formula & space group & case & theory & remark & result & measured \\
\hline
Ba1 Ca2 F1 Ga1 O4 & I4/mcm & - & hybrid DFT (HSE06) & - & computed smallest valence-to-conduction band gap at the same k-point 6.046 eV & - \\
Ag1 Cl1 Rb2 & Cmcm & lattice parameters set to Cs2AgCl values & DFT (PBEsol) & - & arithmetic mean of the Voigt and Reuss shear moduli 5.00 GPa; aggregate Young's modulus Y (VRH) 11.70 GPa; Poisson's ratio (Hill) 0.170; polycrystalline longitudinal sound velocity 2.021 km s⁻¹; vt (polycrystal) 1.274 km s⁻¹; Debye temperature ΘD from the average sound velocity 119.8 K & - \\
O6 Pb1 Sr1 Te1 & P312 & lattice parameters set to SrSnTeO6 values & G0W0+BSE & - & binding energy of the lowest zero-momentum exciton 0.663 eV; excitation energy of the lowest-lying bright excitonic state 3.513 eV; BSE refractive index at 589 nm 1.972 & - \\
Cl1 H1 & Pnma & external pressure of 3 GPa & SCAN & - & reciprocal of the direction-averaged inverse hole effective mass 1.257 m_0 & - \\
LiNbO3-type TiMnO3 & - & external pressure of 5 GPa & DFT (r2SCAN) & - & magnetization M 0.00 μ_B/atom & - \\
Cu2 Hg1 S1 Sn1 Te3 & Cm & +3% uniaxial deformation along [010], cell otherwise fixed & DFT (PBEsol) & - & computed bandgap 0.00 eV & - \\
Cd1 Pb3 S1 Se3 & Immm & ordering with Imm2 symmetry, 42% of pairs unlike & DFT (r2SCAN) & - & volume per atom 27.4 A^3/atom & - \\
Co3 Hg1 Zn2 Zr3 & Amm2 & (001) in-plane biaxial strain of -4.5%, no out-of-plane cell relaxation & HISS & - & DOS within ~0.4 eV of EF 0.326 states/eV per atom; spin polarization around the Fermi energy 15.66 %; largest atomic spin magnetic moment 1.749 Bohr magnetons & - \\
Pd & - & - & SevenNet-l3i5 (machine-learned potential) & - & bulk elastic modulus 166 GPa & bulk modulus 189 GPa (fcc) \\
W2Re2Se5Te3 & P3m1 & - & r2SCAN+D3(BJ) & - & DOS within ~0.4 eV of EF 0.370 states/eV per atom; spin polarization around the Fermi energy 29.62 %; largest atomic spin magnetic moment 0.816 Bohr magnetons & - \\
TaNi & Pm-3m & - & MACE-MPA-0 (machine-learned potential) & - & formation energy -0.08 eV per atom & - \\
In2GaBNP3 & P1 & -1% biaxial strain in the (010) plane & SevenNet-0+D3(BJ) (machine-learned potential) & - & strain energy Es 1.246 meV atom⁻¹; mean in-plane stress σ∥ (positive = tensile) -1.135 GPa & - \\
Ir8 Zr1 & I4/mmm & - & SG4 & - & DOS within ~0.2 eV of EF 1.091 states/eV per atom & - \\
Ge2 Pt7 Si2 & P3m1 & lattice parameters set to Ir7Ge2Si2 values & DFT (r2SCAN) & - & average distance from each atom to its closest neighbor 2.461 Å; average distance from the Pt site to the atoms in its nearest-neighbour shell 2.759 Å & - \\
Co3 Mo1 Ru3 Ta1 & P-4m2 & - & SevenNet-0 (machine-learned potential) & without LO-TO splitting & top zone-centre optical mode 191 cm^-1 & - \\
CH5NSe2 & Pc & external pressure of 4 GPa & r2SCAN+D3(BJ) & - & volume per atom 11.7 A^3/atom & - \\